DFT results

As2S3 (space group C2, #5) was studied in r2SCAN+rVV10, where its total magnetic moment per atom equals 0.00 μB/atom.